Computed values

When the (110) surface of tetragonal FePt5Zn4 intermetallic in P4/mmm, #123 (4.0 Å film) is calculated with r2SCAN+rVV10, the E_vac − E_F is 4.97 eV.

We ran TASK on a (110) film of Zr3RuO (about 9 Å thick (on the ordered crystal's own axes)) and found that its computed band gap E_g is 0.00 eV.

When Pb_Al in cubic Cu7Al intermetallic in Fm-3m, #225 (1 in 4) is calculated with PET-OMAD-S (machine-learned potential), the substitution energy E_sub is 2.03 eV.

We ran DFT (r2SCAN) on the (110) surface of tetragonal ScTiCo2 intermetallic in P4/mmm, #123 (8.4 Å film) (remark: doubtful) and found that its surface energy σ is 2.09 J/m2.

We ran r2SCAN+SOC on the (101) surface of NbAu4 in I4/mmm (8.6 Å film) (remark: doubtful: it includes the strain energy of another functional's geometry) and found that its surface energy σ is 1.46 J/m2.

We ran hybrid DFT (HSE06) on the (010) surface of monoclinic thallium copper zirconium sulfide (Tl2Cu2ZrS4) in C2/m, #12 (5.6 Å film) and found that its computed direct gap E_g,dir is 2.138 eV.

We ran HSE12s on the (10-10) surface of hexagonal YNi2In intermetallic in P63/mmc, #194 (3.8 Å film) and found that its D(E) averaged from about 0.2 eV below to about 0.2 eV above E_F is 0.544 states/eV per atom.

When the (010) surface of monoclinic zirconium titanium carbide (Zr2TiC2) in C2/m, #12 (9.3 Å film) is calculated with hybrid DFT (HSE06) (remark: doubtful: it includes the strain energy of another functional's geometry), the surface energy σ is 1.70 J/m2.